Computed values

According to r2SCAN+SOC, the neutral Zr vacancy (VZr) (14-fold site) in Zr4PtCu (P4/mmm) (24-atom supercell, elemental reference states) (remark: doubtful: it includes the strain energy of another functional's geometry) has a ΔE_f of 3.18 eV.